Computed values

r²SCAN gives the Ba-Zn compound BaZn5 (space group P6/mmm, no. 191) a N(E_F) of 0.42 per eV per atom.
r²SCAN predicts that the La-Pd-Ag compound La2Pd2Ag3 (space group C2/m, no. 12) has a ħω_p of 3.60 eV, a root-mean-square Fermi velocity of 5.19 ×10⁵ m/s, a λ × ρ_0 of 20.6 ×10⁻¹⁶ Ω m², a ħω_p,min of 2.75 eV, a largest intraband plasma frequency of 4.19 eV and a best-axis ρλ of 15.9 ×10⁻¹⁶ Ω m².
r²SCAN predicts that ScSn (space group I41/amd) has a ρλ product along the least favorable axis of 36.8 ×10⁻¹⁶ Ω m².
r²SCAN gives the La-Rh-Sn compound La3Rh3Sn (space group Cmcm, no. 63) an interband ε_2 at 3 eV of 16 and an interband ε_2 at 5 eV of 8.5.
r²SCAN predicts that YMg9Cu3 (space group C2/m) has a N(E_F) of 0.53 per eV per atom.
r²SCAN predicts that the Y-Ga-Al compound YGa6Al (space group P4/mmm, no. 123) has an atomic volume of 18.4 A^3/atom.
r²SCAN predicts that the 119Sn Mössbauer spectrum of Ba-In-Sn compound BaIn3Sn2 (space group C2/m, no. 12) has an average isomer shift relative to CaSnO3 or SnO2 of 2.16 mm/s.
r²SCAN gives Bi3O2(PO4)2 (space group P-1, no. 2) a net spin moment of 0.07 Bohr magnetons per atom.
In the lab, SnS (Pnma) shows a longitudinal speed of sound of 3715 m/s (ultrasonic pulse echo), a transverse speed of sound of 1701 m/s (ultrasonic pulse echo) and a Debye temperature of 198 K (from elastic constants, ultrasonic pulse echo). r2SCAN+rVV10 gives tin monosulfide (SnS) (space group Amm2, no. 38) (remark: metallic, and in good metals electrons carry most of the heat) a bulk/shear modulus ratio of 1.46, a longitudinal speed of sound of 3.19 km/s, a transverse sound velocity of 1.91 km/s, an average sound velocity of 2.11 km/s, a Debye temperature (Θ_D) of 213 K and a κ_ph,min of 0.45 W/(m K).
r²SCAN gives MoFe4Rh (space group F-43m) an ε_1 at 633 nm of -2.6 and an imaginary part of the relative permittivity at 633 nm of 38.
r2SCAN+U gives Ca2AgNi2V3O12 (space group I4_1/acd, no. 142) a basal-plane hole effective mass of 19 mₑ and a hole mass parallel to the c-axis of 28 mₑ.
r²SCAN predicts that the Ni-Rh-Zn compound Ni2RhZn (space group I4/mmm, no. 139) has a nearest-neighbour Ni–Ni distance of 2.57 Å and a NN Rh–Zn separation of 2.57 Å.
HSE06 gives Bi2MnSe4 (space group Fd-3m) a calculated lowest direct bandgap of 2.24 eV and a calculated E_gap with SO coupling of 1.37 eV.
r2SCAN+rVV10 predicts that K4NaPa3S8 (space group R-3m) has a DOS at the Fermi level (SOC included) of 0.67 per eV per atom.
r²SCAN predicts that BaCaPb (space group Pnma) has a NN Ca–Pb separation of 3.28 Å and a NN Ba–Pb separation of 3.62 Å.
HSE06 gives the calcium cerium thorium nitride Ca3Ce2ThN6 (space group C2/m, no. 12) a calculated band gap of 2.35 eV.